Computed values

DFT-r2SCAN gives AgPt2Se3 (No. 164) (at 600 K) an a-axis lattice thermal conductivity of 1.3 W m⁻¹ K⁻¹, a κ_L along b of 1.3 W m⁻¹ K⁻¹ and a lattice thermal conductivity along the c axis of 0.35 W m⁻¹ K⁻¹.